Compound  Space group  System  Theory  Electron affinity [eV]
orthorhombic CdZnTe<sub>2</sub>  Pmc2<sub>1</sub>, orthorhombic  (110) facet, t<sub>film</sub> = 7.7 Å  hybrid DFT (HSE06)  3.4
monoclinic SnInS<sub>2</sub>Br  P2<sub>1</sub>/m, monoclinic  ultrathin sheet, 1L  rev-vdW-DF2  4.6